First-principles data

| formula | space group | functional | Sommerfeld constant from r2SCAN with any spin-orbit coupling correction included [mJ/(mol K²)] |
|---|---|---|---|
| MgZr3N | Pm-3m, #221 | r2SCAN with the coupling to phonons | 7.36 |
| Sc4ZrN5 | Immm, #71 | r2SCAN with the coupling to phonons | 4.16 |